First-principles data

With r2SCAN+rVV10, we obtain for La6Bi2Sb3Se (C2/m) a bulk resistivity times mean free path along the axis where the product is largest of 60.2 ×10⁻¹⁶ Ω m².

Calculations on Pt6Ge2Si (P-62m) with r2SCAN yield an unscreened Drude plasma energy of 4.00 eV, a lowest principal unscreened plasma frequency of 3.71 eV, a lowest plasmon energy ħω_pl of 15.67 eV, a solar absorptivity of the opaque material of 45 %, a visible transmittance T_vis at a film thickness of 10 nm of 14 % and a width of the hyperbolic region of 0.11 eV.

With r2SCAN, we obtain for Bi2MgRuO6 (No. 14) an antiferromagnetic-to-paramagnetic transition temperature of 41 K, a mean-field estimate of the ordering temperature of 58 K, a Curie–Weiss temperature of -32 K, a bandwidth of spin-wave excitations of 23 meV, a maximum magnon velocity v_max of 8.6 km/s and a minimum magnon velocity v_min of 3.7 km/s.

With r2SCAN+U, we obtain for FeSc2VO6 (No. 1) an average iron spin moment with its induced spin polarisation included of 4 Bohr magnetons and an average vanadium spin moment with its induced spin polarisation included of 1 Bohr magnetons.

With r2SCAN, we obtain for La2CoNiGe4 (No. 38) a net spin moment of 0.00 μ_B/atom.

With r2SCAN, we obtain for Sc6Ru5Pd (No. 71) a perceptual lightness L* of 71, a CIELAB red-green coordinate a* of -1, a CIELAB b* of 4 and a chroma C* of 4.

Calculations on Zr2PtCu (P21/m) with r2SCAN yield a DOS at the Fermi level of 0.69 per eV per atom.

Calculations on Tl2BrCl (P4/mmm) with r2SCAN + SOC yield a valence-band spin-splitting energy of 0.00 meV, a spin-splitting parameter α of the valence band of 0.00 eV Å, a spin-orbit-induced spin splitting in the conduction band of 0.00 meV and a SOC-induced spin-splitting parameter α (conduction band) of 0.00 eV Å.